Within r2SCAN, monoclinic double perovskite CaMoO6Sr2 is found to have a density of 4.90 g/cm³, an energy above competing phases of -21 meV/atom and a cohesive energy of 5.77 eV/atom. Within r2SCAN, Be2HgSe3 in Cmc21, No. 36 (treated as non-magnetic) is found to have a calculated band gap of 2.18 eV. A (110) slab of tetragonal Si3W5 was studied in r2SCAN, where its work function equals 4.81 eV. LaO4Sb in P21/c, No. 14 was studied in r2SCAN+rVV10, where its shear modulus equals 50 GPa and its Young's modulus equals 126 GPa. Fe2Ge3O8 in P43212, No. 96 was studied in r2SCAN+U, where its density equals 5.30 g/cm³ and its energy above competing phases equals 35 meV/atom. Within RPBE, a (110) slab of B2La3N4 in Immm, No. 71 is found to have an adsorption energy of O by RPBE of -2.567 eV. Within r2SCAN, LuMnSn2 in P21/m, No. 11 is found to have a largest atomic moment of 3.57 μB, a magnetisation of 0.00 T, a size of the spin polarisation at Fermi level of 0.00 % and a lead of parallel spins over the best other order of -46 meV per magnetic atom. AlRhTm in Pnma, No. 62 was studied in r2SCAN, where its volume equals 18.4 Å³/atom. Within HSE06, K2B2Se7 in C2/c is found to have a calculated band gap of 2.71 eV. As4CdIn4Se in R3m, No. 160 was studied in r2SCANh, where its formation energy equals -0.49 eV/atom. Hf3NZr in Cm, No. 8 was studied in r2SCAN, where its elongation of the equilibrium shape equals 1.06, its flatness of the equilibrium shape equals 1.06, its share of the equilibrium shape on its main form of face equals 18 %, its mean surface energy of the equilibrium shape equals 2.081 J/m², its formation energy of a 5 nm particle equals -0.500 eV per atom and its sphericity of the equilibrium shape equals 0.95. SrAlSiN3 in Pmn21 was studied in DD-RSH-CAM with spin-orbit coupling, where its calculated excess of the least direct gap over the band gap by DD-RSH-CAM equals 0.02 eV. Within r2SCAN, ThNbC2 in R-3m is found to have a calculated band gap of 0.00 eV. Within r2SCAN+rVV10, the (110) surface of AgBiW2O8 in C2/m is found to have a semilocal electron affinity of 3.75 eV and a semilocal ionisation energy of 6.65 eV. Ca2In2O5 in Ima2 was studied in DD-r2SCANH with spin-orbit coupling, where its excess of the least direct gap over the band gap by DD-r2SCANH equals 0.00 eV. Within r2SCAN, ZrPd4Au4 in I4/mmm is found to have a volume of 16.6 Å³/atom.